Computed values

| Formula | Case | Functional | Remark | Initial-state O 1s binding-energy shift (relative to its element's mean in the defect-free film) [eV] | Initial-state O 1s binding-energy shift (relative to the same atom without the defect) [eV] |
|---|---|---|---|---|---|
| low-density amorphous structure of InGaZnO4 at 5.24 grams per cubic centimetre | O atom (bonded to 1 In, 1 Ga and 1 Zn; 2.84 Å from the defect) at an O vacancy holding one H (charge +1; as H on metal; the missing O was bonded to 1 In, 1 Ga and 1 Zn; nearest metals Ga at 1.5 Å, Zn at 2.4 Å, In at 3.3 Å, Zn at 3.4 Å and Zn at 3.4 Å) | r2SCAN | not checked against measurements; a learned potential made the glass; without the cell's charged background, about 0.2 eV higher per unit of positive charge; with the core hole its sign may differ | -0.20 | 0.08 |